Simulation summary

Pb7Se5Te2 in R3m, rhombohedral by DFT (PBEsol) => mean electron effective mass 0.34 electron masses
AlSBr in R3m, rhombohedral by rSCAN (remark: doubtful: it includes the strain energy of another functional's geometry) => energy relative to the P21/m structure 16.98 meV/atom
MoPtTi in Cmmm, orthorhombic by SevenNet-l3i5 (machine-learned potential) (remark: doubtful: it relaxed to a cell whose proportions differ from the given one's by over 8%) => lowest optical phonon at the zone centre (negative if imaginary) 72.08 cm⁻¹
Ta7Co6 in R-3m, +1% biaxial strain in the (0001) plane by DFT (PBEsol) => volume 14.0 Å³ per atom
C2H5N3O3 in Cc, monoclinic, at 4 GPa by r2SCAN+D3(BJ) (remark: doubtful) => hole mass (harmonic mean over directions) 2.779 m_e
C8H26Al2N4 in P-1, triclinic, at 1.5 GPa by HSE06+D3(BJ) => computed smallest direct gap 5.173 eV
Ca5Cd4Al in P4/mmm by DFT (r2SCAN) => bulk modulus 35 GPa
MoSeTe in Cm, monoclinic, biaxially strained by -1.5% in the (100) plane, cell otherwise fixed by r2SCAN+rVV10 (remark: doubtful) => hole mass (harmonic mean over directions) 0.954 m_e
Ca2PtNi3 in R-3m, rhombohedral by DFT (r2SCAN) => volume 15.9 Å³ per atom
CuBiSb in I4mm, tetragonal by TASK (remark: doubtful) => density of states within about 0.2 eV of the Fermi level 0.334 states/eV per atom, mean Fermi velocity 12.34 10⁵ m/s
LaIr2SnSi in I4mm, tetragonal, using the LaIr2GeSi cell parameters by rMS-RPBEl => computed band gap 0.00 eV
C2N2S3 in Pnma, orthorhombic by HSE06+D3(BJ) => formation energy 0.39 eV per atom
CuIn3Sb2Se2 in P-4m2, tetragonal by hybrid DFT (HSE06) => computed smallest direct gap 0.188 eV
Zr2Ti5C3N4 in R3m, rhombohedral, +2.4% equibiaxial strain in (0001) by DFT (r2SCAN) => strain normal to the (0001) plane -1.373 %
Ca2GdIr in Cmcm, orthorhombic by SevenNet-0 (machine-learned potential) => lowest optical phonon at the zone centre (negative if imaginary) 41.57 cm⁻¹
In3Ga3P2Sb3As in P1, triclinic by MACE-MPA-0 (machine-learned potential) => volume 28.5 Å³ per atom